Calculated properties

a-SiO2 slab with 4.1 surface OH per nm², methoxo(methyl)bis(methylcyclopentadienyl)hafnium adsorbed on a full inhibitor layer of trimethoxy(propyl)silane (bound by Si(nPr)(OMe)3 + H* → SiC5H13O2* + CH4O; 2.8 per nm²), 1.45 nm² cell | ωB97M-V//r2SCAN+rVV10 (remark: not checked against measurements; one patch of a glass that a learned potential made; the slab has a lower form) | molecular adsorption energy (negative if bound) -0.82 eV
Ru(0001)-(2×2) with 0.25 ML of O in hcp sites, C atom (bonded to 2 C and S) of intact adsorbed PhSH, coverage 0.99 per nm² | r2SCAN+rVV10 (remark: at best metastable, as a reacted form is lower) | bonded C–C distance 1.39 angstrom | d(C–S) 1.78 angstrom | height h above the top non-H atom of the adsorbate-free slab 2.1 angstrom
a-In–Ga–Zn–O with cation ratio In:Ga:Zn = 3:1:1, O atom (of a hydroxyl; neighbours In at 2.23 Å (which has 6 O), In at 2.31 Å (6 O), In at 2.32 Å (7 O); H at 0.981 Å; 0.98 Å from the defect) at interstitial H (charge -1; as a hydroxyl; nearest metals In at 2.5 Å, In at 2.6 Å, In at 2.7 Å, Zn at 2.8 Å and In at 2.8 Å) | r2SCAN meta-GGA (remark: not checked against measurements; a learned potential made the glass; metals trap two of the electrons, and in HSE06 such forms are almost never as stable as charge +1; includes a lasting rearrangement of the glass; without the cell's charged background, about 0.2 eV higher per unit of positive charge; with the core hole its sign may differ) | initial-state contribution to the O 1s binding energy shift from the average over O atoms in the defect-free film 0.64 eV | initial-state ΔBE(O 1s) vs. the same atom without the defect 0.73 eV
stack of amorphous Al2O3 between TiN(001) electrodes with 5.2 extra O atoms/nm², interface 2 | r2SCAN meta-GGA (remark: one small model of the interface; the same calculation in HSE06 failed its lab check on electron barriers) | p-type Schottky barrier height (Fermi level to oxide VBM) 2.39 eV
amorphous ternary oxide containing gallium and zinc in a mole ratio of 1 to 5, O atom (bonded to 1 Ga and 2 Zn at 1.82 to 1.97 Å) (the lower in coupling of 2 such), defect-free, quenched sample 1 | HSE06 on r2SCAN geometries (remark: such values missed their lab check; a learned potential made the glass) | C_Q(¹⁷O) 5.38 MHz
an isolated pair of neutral Fe and As atoms, lowest electronic state found, classical scattering by the repulsive part of the potential, by centre-of-mass energy | scalar-relativistic r2SCAN (remark: not checked against measurements) | σm at 100 eV 3.64 Å² | σm at 300 eV 2.29 Å² | σm at 1000 eV 1.21 Å² | σm at 3000 eV 0.607 Å²
O vacancy with added NH near the a-Al2O3/a-InGa3Zn2O8 interface, 0.7 Å into the amorphous Al2O3 from interface 1 | HSE06 hybrid DFT (remark: one site in one model; includes a wider rearrangement of the stack; this method missed its lab check) | (+2/0) charge transition level above the VBM of amorphous InGa3Zn2O8 1.41 eV
CO on CO-precovered Mo(110) (precoverage 10.7 nm⁻²), 1.12 nm² cell | rev-vdW-DF2 (remark: this method missed its lab check on clean surfaces) | adsorption energy (negative values indicate binding) -0.93 eV | change in E_ads with respect to the pristine surface (positive = less strongly bound) 1.04 eV
D023 zirconium trialuminide, D023 structure | LAK (remark: not checked against measurements) | areal ballistic conductance for transport normal to the (001) plane 0.296 ×10¹⁵ S/m² | areal ballistic conductance for transport normal to the (100) plane 0.431 ×10¹⁵ S/m² | areal ballistic conductance for transport normal to the (110) plane 0.429 ×10¹⁵ S/m² | areal ballistic conductance for transport normal to the (101) plane 0.429 ×10¹⁵ S/m² | areal ballistic conductance for transport normal to the (111) plane 0.426 ×10¹⁵ S/m² | direction-averaged specific Sharvin conductance 0.391 ×10¹⁵ S/m²
polar Pca2₁ Hf0.5Zr0.5O2 with cation-site Gd and anion-site F fractions of 6.25% and 3.12% respectively, stress-free, one quasi-random Hf15Zr15Gd2O62F2 cell | HSE06 on r2SCAN+rVV10 geometries (remark: not checked against measurements; 4f levels left out) | theoretical Eg (counting any defect levels) 5.71 eV
Cl-covered Si(001)-2×1, band of the Ge-Si stretch of Si bonded to three Cl and Ge (mixed with the skeletal bend at Si bonded to three Cl and Ge; symmetric Si-Cl stretch of Cl bonded to Si; one mode per cell) at the reacting site after the step SiCl2(g) + Cl* → SiCl3* (at a surface Ge atom next to Si), 2.4 nm² cell | r2SCAN+rVV10 (remark: the product may have lower forms) | mean bond length ⟨r⟩ of the stretching bonds 2.391 angstrom | axial component of the bond's Cartesian interatomic force constant 8.3 eV/Å² | band composition (share of the assigned motion) 41 %
β-Si3N4(0001) with mixed OH/NH termination (6.0 and 6.0 groups per nm², respectively), reaction Ru(tmm)(CO)3 → Ru(tmm)(CO)2* + CO (Ru(tmm)(CO)3 = tricarbonyl(trimethylenemethane)ruthenium) at a full inhibitor layer of (dimethylamino)trimethylsilane (bound by SiMe3(NMe2) + H* → SiC3H9* + C2H7N; 2.0 per nm²), 1.50 nm² cell | r2SCAN+rVV10 (remark: an unconfirmed saddle; the slab has a lower form) | transition-state Ru–O distance (reacting atoms) 2.75 angstrom | transition-state Ru–C distance (reacting atoms) 3.30 angstrom